DFT results

Compound & System & Theory & Remark & Result \\
\hline
β-Si$_{3}$N$_{4}$(0001) slab carrying 6.0 OH and 6.0 NH surface groups per nm² & acetylacetone (enol) adsorbed, 1.50 nm² periodic slab model & r2SCAN+rVV10 & the slab has a lower form & minimum O(molecule)–H(surface) distance 1.84 Å; Bader charge of the adsorbate 0.03 e \\
amorphous SiO$_{2}$ with 4.1 OH/nm² & butanoic acid adsorbed, 1.45 nm² periodic slab model & r2SCAN+rVV10 & one patch of a glass that a learned potential made; the slab has a lower form & minimum O(molecule)–H(surface) distance 1.76 Å; minimum H(molecule)–O(surface) distance 1.81 Å; Bader charge of the adsorbate 0.03 e \\
amorphous Al$_{2}$O$_{3}$ with 7.2 OH/nm² & MoO2Cl2 adsorbed on a full inhibitor layer of butyltrihydroxysilane (bound by Si(nBu)(OH)3 + OH* → SiC4H11O3* + H2O; 3.6 per nm²), less one molecule per cell,, 1.11 nm² periodic slab model & r2SCAN+rVV10 & one patch of a glass that a learned potential made; the reference layer relaxed to a lower form; the slab has a lower form & minimum O(molecule)–H(surface) distance 1.72 Å; shortest Mo–O distance between the molecule and an inhibitor (Mo in the molecule, O in the inhibitor) 2.29 Å; vertical distance of the precursor's Mo above the undisturbed layer's highest heavy atom -3.0 Å; Bader charge of the adsorbate -0.09 e \\